DFT results

Crystal & System & Functional & Remark & Arrhenius activation energy referenced to the adsorbed state at 250 °C [eV] & Common logarithm of the forward reaction rate coefficient (per second, from the adsorbed state) at 250 °C & log10 of the rate constant of the reverse reaction in s⁻¹ at 250 °C & Arrhenius activation energy of the gaseous product's desorption step, 250 °C [eV] & 250 °C desorption rate constant of the gaseous product, as log10(k/s⁻¹) & log10 of the reactive sticking coefficient at 250 °C \\
\hline
SiOCH model surface of methylated a-SiO$_2$ (2.8 Si-CH$_3$/nm², 1.4 OH/nm²) & reaction O-H* + Ru(EtCp)2 → O-Ru(EtCp)* + EtCpH (Ru(EtCp)2 = bis(ethylcyclopentadienyl)ruthenium) at a full inhibitor layer of 1,3-diisopropylimidazol-2-ylidene (bound by IiPr + H* → C9H17N2*; 0.7 per nm²), at a gas pressure of 10 Pa, in a 1.45 nm² simulation cell & transition-state theory on ωB97M-V//r²SCAN+rVV10 & not checked against measurements; one patch of a glass that a learned potential made; the slab may have a lower form; with estimated vibrations & 3.09 & -16.6 & 7.5 & 1.12 & 8.4 & -26.8 \\